First-principles data

crystal, symmetry, method, D_calc [g/cm³], energy relative to competing phases [meV atom⁻¹], cohesion energy [eV atom⁻¹]
orthorhombic lithium magnesium hydride LiMgH₃, "Cmcm, no. 63", r2SCAN, 1.22, 49, 2.36